DFT results

C15H12ClF2N3O3 (P-1) by r2SCAN+rVV10 => electron mass (at 5° from b) 3.5 m_e, electron mass (at 10° from the normal to the ab plane) 25 m_e
InVI2F (P4/mmm) by r2SCAN+U+rVV10 => electron mass (in the ab plane) 0.27 m_e, electron mass (along c) 0.16 m_e
CuF4LiNa (Imma) by r2SCAN meta-GGA => electron mass (along b) 4.2 m_e, electron mass (along c) 17 m_e
F6HgRhTl (P312) by r2SCAN meta-GGA => electron mass (in the ab plane) 2.5 m_e, electron mass (along c) 1.7 m_e
Na3O3PS (R3c) by r2SCAN meta-GGA => electron mass (in the ab plane) 0.45 m_e, electron mass (along c) 0.41 m_e
AsCuO4 (C2/c) by r2SCAN meta-GGA => electron mass (at 4° from [10−1]) 3.7 m_e, electron mass (along b) 4.2 m_e, electron mass (at 8° from [101]) 6.8 m_e
ytterbium(III) bromide (R-3) by r2SCAN+rVV10 => electron mass (in the ab plane) 19 m_e, electron mass (along c) 5.0 m_e
CFLaN2 (P2_1/m) by r2SCAN meta-GGA => electron mass (at 2° from a) 1.3 m_e, electron mass (along b) 1.4 m_e, electron mass (at 2° from the normal to the ab plane) 1.9 m_e
CsCu3S5Sc2 (Cmcm) by r2SCAN meta-GGA => electron mass (along a) 0.58 m_e, electron mass (along b) 4.0 m_e, electron mass (along c) 27 m_e
CdC4N2H4Cl2 (C2/m) by r2SCAN+rVV10 => electron mass (at 17° from the normal to the bc plane) 1.2 m_e, electron mass (along b) 2.8 m_e, electron mass (at 17° from c) 2.9 m_e
PbPtTiO6 (P-31c) by r2SCAN meta-GGA => electron mass (in the ab plane) 0.67 m_e, electron mass (along c) 0.53 m_e
CuHgMnSe4Sn (I-4) by r2SCAN+rVV10 => electron mass (in the ab plane) 0.61 m_e, electron mass (along c) 3.0 m_e
I2NdNpO2 (P4mm) by r2SCAN+rVV10 => electron mass (in the ab plane) 6.3 m_e, electron mass (along c) 4.3 m_e
La2CoPdO6 (P21/c) by r2SCAN+U => electron mass (at 6° from c) 2.5 m_e, electron mass (along b) 2.8 m_e, electron mass (at 6° from the normal to the bc plane) 3.4 m_e
C10H8O6Pb (C2/c) by r2SCAN+rVV10 => electron mass (at 4° from c) 1.6 m_e, electron mass (at 4° from the normal to the bc plane) 7.0 m_e, electron mass (along b) 7.3 m_e
CsF6NaPb (P312) by r2SCAN meta-GGA => electron mass (in the ab plane) 1.4 m_e, electron mass (along c) 1.6 m_e
TiCl3 (C2/c) by r2SCAN+U+rVV10 => electron mass (along a) 7.5 m_e, electron mass (along b) 19 m_e
HfLa3Rb3S8 (R-3m) by r2SCAN+rVV10 => electron mass (in the ab plane) 0.55 m_e, electron mass (along c) 1.8 m_e
MgCd2O3 (Cmc21) by r2SCAN meta-GGA => electron mass (along a) 0.24 m_e, electron mass (along b) 0.24 m_e, electron mass (along c) 0.26 m_e
MgMoNiO9P2 (Pnma) by r2SCAN+U => electron mass (along b) 5.8 m_e, electron mass (along a) 35 m_e
Au2CuRbS2 (C2/m) by r2SCAN+rVV10 => electron mass (along b) 0.23 m_e, electron mass (at 10° from [101]) 0.44 m_e, electron mass (at 20° from [10−1]) 1.1 m_e
Fe2O9Sr3Te (P-3c1) by r2SCAN+U => electron mass (in the ab plane) 3.1 m_e, electron mass (along c) 9.3 m_e
Cs3InSe3 (C2/m) by r2SCAN+rVV10 => electron mass (at 16° from [101]) 0.27 m_e, electron mass (along b) 0.30 m_e, electron mass (at 9° from [10−1]) 0.44 m_e
CuGa5Te8 (C2) by r2SCAN+rVV10 => electron mass (at 19° from c) 0.22 m_e, electron mass (across that direction) 0.21 m_e
BaGaUO5 (C2/c) by r2SCAN+U => electron mass (along c) 1.6 m_e, electron mass (along b) 12 m_e, electron mass (normal to the bc plane) 24 m_e
Mn2NiO6Tl2 (R-3) by r2SCAN+U+rVV10 => electron mass (in the ab plane) 1.2 m_e, electron mass (along c) 0.74 m_e
IrSi3P3 (P21) by r2SCAN meta-GGA => electron mass (along b) 0.29 m_e, electron mass (at 18° from the normal to the bc plane) 1.3 m_e, electron mass (at 18° from c) 1.6 m_e
C20H11N3 (P-1) by r2SCAN+rVV10 => electron mass (at 11° from [011]) 1.0 m_e, electron mass (at 4° from a) 4.2 m_e
O4Pt2Rb3 (Cmcm) by r2SCAN meta-GGA => electron mass (along c) 6.7 m_e, electron mass (along b) 47 m_e
GeP2Sr (C2/c) by r2SCAN meta-GGA => electron mass (at 9° from a) 0.34 m_e, electron mass (along b) 0.38 m_e, electron mass (at 9° from the normal to the ab plane) 4.2 m_e
CoGeIn2O6 (R3) by r2SCAN+U => electron mass (in the ab plane) 0.24 m_e, electron mass (along c) 0.26 m_e
MgNa2S4Th (P2/m) by r2SCAN meta-GGA => electron mass (along [101]) 0.65 m_e, electron mass (along b) 0.76 m_e, electron mass (at 3° from [10−1]) 6.6 m_e